DFT-LDA run on ordered Cd0.5Zn0.5S (space group P3m1, No. 156) finished: lowest zone-centre optic mode frequency (negative when imaginary) = 52.35 cm-1
DFT (PBE) run on wurtzite MgTe (space group P6_3mc, No. 186), +3% isotropic strain within the (10-10) plane finished: lowest zone-centre optic mode frequency (negative when imaginary) = 41.12 cm-1, ⟨ε∞⟩ = 5.514, directionally averaged long-wavelength refractive index = 2.348
PET-OMat-S (machine-learned potential) run on WTiCN (space group R3m, No. 160) finished: lowest zone-centre optic mode frequency (negative when imaginary) = 156.0 cm-1
SCAN run on NaLi2As (space group Fm-3m, No. 225) finished: lowest zone-centre optic mode frequency (negative when imaginary) = 164.6 cm-1
MACE-MPA-0 (machine-learned potential) run on AgLiClBr (space group P4/mmm, No. 123), +1.2% isotropic strain within the (100) plane finished: lowest zone-centre optic mode frequency (negative when imaginary) = -176.1 cm-1
MACE-MPA-0 (machine-learned potential) run on AlCo3YSi (space group P6_3/mmc, No. 194) finished: lowest zone-centre optic mode frequency (negative when imaginary) = 30.99 cm-1
PET-OMat-S (machine-learned potential) run on Cu3Co (space group I4/mmm, No. 139) finished: lowest zone-centre optic mode frequency (negative when imaginary) = 176.9 cm-1
DFT (PBE) run on Hg3Cd3SSe5 (space group P3m1, No. 156) finished: lowest zone-centre optic mode frequency (negative when imaginary) = 17.17 cm-1
DFT (PBE) run on chalcopyrite CuGaSe2 (space group I-42d) finished: lowest zone-centre optic mode frequency (negative when imaginary) = 51.33 cm-1
DFT (PBEsol) run on NbHfSr2O6 (space group P4/mmm, No. 123) finished: lowest zone-centre optic mode frequency (negative when imaginary) = 43.47 cm-1
DFT (PBE) run on KI (space group P6_3/mmc, No. 194) finished: lowest zone-centre optic mode frequency (negative when imaginary) = 44.39 cm-1, ⟨ε∞⟩ = 2.797 [experimental value: KI (NaCl structure, Fm-3m): electronic permittivity 2.69 (square of refractive index)]
optB88-vdW run on Mg4PI5 (space group P-62m, No. 189) finished: lowest zone-centre optic mode frequency (negative when imaginary) = -124.3 cm-1
DFT (PBEsol) run on TiAl2MgO6 (space group R-3, No. 148) finished: lowest zone-centre optic mode frequency (negative when imaginary) = 185.2 cm-1, ⟨ε∞⟩ = 4.308, directionally averaged long-wavelength refractive index = 2.075, Δn (ne − no) = 0.274
DFT (PBE) run on ordered Ta0.5Nb0.5C (space group P4/mmm, No. 123) finished: lowest zone-centre optic mode frequency (negative when imaginary) = 174.5 cm-1
PET-OMat-S (machine-learned potential) run on CuAu-ordered Ga0.5Al0.5As, uniaxial ε_[001] = +2%, ε⊥ = 0 finished: lowest zone-centre optic mode frequency (negative when imaginary) = 89.49 cm-1
DFT (PBEsol) run on wurtzite Si0.5Ge0.5 (space group P6_3mc, No. 186), -2.4% biaxial strain in (0001), no Poisson relaxation finished: lowest zone-centre optic mode frequency (negative when imaginary) = 64.18 cm-1
DFT-LDA run on HgMoTa2 (space group Fm-3m, No. 225), under an applied pressure of 8 GPa finished: lowest zone-centre optic mode frequency (negative when imaginary) = 127.7 cm-1
DFT (PBEsol) run on ordered Hf0.5Ti0.5O2 (space group P2_1/c, No. 14), uniaxial ε_[100] = +2%, ε⊥ = 0 finished: lowest zone-centre optic mode frequency (negative when imaginary) = -176.1 cm-1
DFT-LDA run on InS (space group C2/m, No. 12), +1% isotropic strain within the (010) plane finished: lowest zone-centre optic mode frequency (negative when imaginary) = 54.83 cm-1
DFT (PBE) run on AgP2 (space group P2_1/c, No. 14), +3% shear, axes [001] and [010] finished: lowest zone-centre optic mode frequency (negative when imaginary) = 50.23 cm-1
DFT (PBEsol) run on LiMg2Pt (space group Fm-3m), +0.5% biaxial strain in the (001) plane finished: lowest zone-centre optic mode frequency (negative when imaginary) = 161.3 cm-1
DFT (PBEsol) run on Mg2AsI (space group R3m, No. 160), +3% biaxial strain in (0001), no Poisson relaxation finished: lowest zone-centre optic mode frequency (negative when imaginary) = 43.02 cm-1
DFT (PBEsol) run on MoTiBa2O6 (space group Fm-3m, No. 225) finished: lowest zone-centre optic mode frequency (negative when imaginary) = 125.6 cm-1
SevenNet-0 (machine-learned potential) run on NbW2Si6 (space group Fmmm, No. 69) finished: lowest zone-centre optic mode frequency (negative when imaginary) = 74.70 cm-1
PET-MAD-S 1.6 (machine-learned potential) run on In2CaP2 (space group P6_3/mmc, No. 194), at the lattice parameters of SrIn2P2 finished: lowest zone-centre optic mode frequency (negative when imaginary) = 40.12 cm-1
SevenNet-l3i5 (machine-learned potential) run on AgErOS (space group I-4m2, No. 119) finished: lowest zone-centre optic mode frequency (negative when imaginary) = -239.6 cm-1
PET-OMat-S (machine-learned potential) run on Ni8PtFe3 (space group Pmmm, No. 47) finished: lowest zone-centre optic mode frequency (negative when imaginary) = 93.73 cm-1
PET-OMat-S (machine-learned potential) run on Al3AsSb2 (space group P3m1, No. 156) finished: lowest zone-centre optic mode frequency (negative when imaginary) = 45.36 cm-1
DFT (PBEsol) run on anti-La2O3-type Mg3Sb2, -0.8% [0001] uniaxial strain finished: lowest zone-centre optic mode frequency (negative when imaginary) = 75.41 cm-1
PBE+D3(BJ) run on ordered W0.25Mo0.75S2 (space group P-6m2, No. 187), +1% isotropic strain within the (0001) plane finished: lowest zone-centre optic mode frequency (negative when imaginary) = 21.93 cm-1, ⟨ε∞⟩ = 12.62, directionally averaged long-wavelength refractive index = 3.553
DFT-LDA run on CuCdCa2S4 (space group P4/mmm, No. 123) finished: lowest zone-centre optic mode frequency (negative when imaginary) = -113.3 cm-1
DFT (PBEsol) run on CuPt-ordered In0.5Ga0.5As (space group R3m, No. 160) finished: lowest zone-centre optic mode frequency (negative when imaginary) = 47.17 cm-1